DFT results

| Formula | Symmetry | Case | Theory | PBEsol energy relative to the mixture of competing phases [meV per atom] |
|---|---|---|---|---|
| PbMo6S8 (lead molybdenum sulfide) | No. 148 | compare: mixture | PBEsol against the same mixture | 23 |
| Ti3Ta2Ga2C4 | R-3m | compare: mixture | PBEsol against the same mixture | 21 |
| NdNi4In | F-43m | compare: mixture | PBEsol against the same mixture relaxed again | -9 |
| Nb8Ba3O13 | No. 139 | compare: mixture | PBEsol against the same mixture | 35 |
| Al13Ti5Hf2 | No. 47 | compare: mixture | PBEsol against the same mixture | 14 |
| InCdAgS3 | No. 1 | compare: mixture | PBEsol against the same mixture | 12 |
| GaTi2Zr | No. 63 | compare: mixture | PBEsol against the same mixture | 16 |